At the LAK + Landauer transport level, carbon at a coherent Σ3 (111)[1-10] twin boundary in face-centered cubic copper (interstitial solute, areal density 3.01 nm⁻²) (remark: the same calculation in r2SCAN missed its lab check on pure metals' clean boundaries; the solute hardly binds there; the solute's site lies off the boundary plane) shows a specific resistance added to the clean boundary's of 0.381 fΩ m², a specific resistance of 0.408 fΩ m², a mean electron reflection probability of 31.3 % and a Landauer conductance per area of 0.7658 ×10¹⁵ S/m².
According to rev-vdW-DF2, SiH2(NEt2)2 adsorbed on bare Ir(111) (0.63 intact molecules per nm²) (remark: at best metastable, as a reacted form is lower in r2SCAN+rVV10) has a shortest bond from adsorbate H to surface Ir of 1.94 Å.
At the r2SCAN meta-GGA level, the (32-52) twin boundary of WC (WC structure) (remark: not checked against measurements) shows a work of separation to the crystal's plain, relaxed faces of 5.17 J/m² and a work of cleaving the perfect crystal on the boundary's planes of 8.83 J/m².
According to one-shot HSE06 on r2SCAN+rVV10 orbitals and geometries, a free-standing (110) film of 6 cation layers cut from tetragonal (P42/nmc) Hf0.5Zr0.5O2 (indexed on a 3.6 × 3.6 × 5.2 Å cell, Hf and Zr in alternate planes, with 1 × (O replaced by 2 F) on each face per 26 Å² cell) (remark: not checked against measurements) has an energy of the crystal that it was cut from relative to the bulk monoclinic (P21/c) phase of 125.9 meV per cation.
At the r2SCAN with HSE06 band edges + a hydrogenic model with r2SCAN's band mass level, interstitial Pt in bixbyite In2O3 in Ia-3 (remark: a lower state may be missing; spin-orbit coupling matters here, and is left out; less sure for a partly filled d or f shell; the host's gap may be too narrow) shows a transition level above valence band (+2/+1) of 2.50 eV, a transition level below conduction band (+2/+1) of 0.10 eV, a transition level above valence band (+1/0) of 2.58 eV and a transition level below conduction band (+1/0) of 0.03 eV.
At the harmonic transition-state theory on optB88-vdW//rev-vdW-DF2 level, the reaction Al(CH3CH(CH2)CH3)2(Me-amd)* → Al(CH3CH(CH2)CH3)2* + Me-amd* on Al-terminated RuAl(100) (Me-amd: N,N'-dimethylacetamidinate) (remark: the same calculation in rev-vdW-DF2 missed its lab check on barriers; no saddle was found on the path) shows a log10 of the forward rate constant in s⁻¹ (200 °C) of 13.0, a log10 of the forward rate constant in s⁻¹ (300 °C) of 13.1, a log10 of the forward rate constant in s⁻¹ (400 °C) of 13.1, a log10 of the backward rate constant in s⁻¹ (300 °C, per site at unit coverages) of 10.9 and a log10 of the reaction probability per collision from the gas (300 °C) of 0.0.
At the r2SCAN ΔSCF on HSE06 geometries level, an O atom (bonded to 2 Si at 1.60 to 1.64 Å with an angle of 152°; 3.3 Å from the defect's centre; 1.0 Å into the amorphous SiO2 from the Si/SiO2 interface at the channel's upper face) at a Si dangling bond (backed by three Si) (charge 0; spin moment 1 μB; 0.7 Å into the Si from the Si/SiO2 interface at the channel's upper face) in a stack of Si(001) channel with Al-doped HfO2/SiO2 as gate dielectric (remark: atoms' shifts narrowly missed their lab check; one small model of the interface; the mean of any spin-split line) shows a core-level O 1s binding-energy shift (relative to the same atom without the defect) of -0.04 eV.
According to transition-state theory on r2SCAN+rVV10, bis(tert-butylimido)bis(dimethylamido)molybdenum adsorbed on a full inhibitor layer of pyridine (bound by pyridine → C5H4N* + ½ H2; 4.7 per nm²) on clean W(110) (lateral cell area 1.48 nm², under 10 Pa of gas) (remark: not checked against measurements; with estimated vibrations) has a log10 of the equilibrium fractional coverage by the intact molecule, ignoring reactions (250 °C) of -9.6.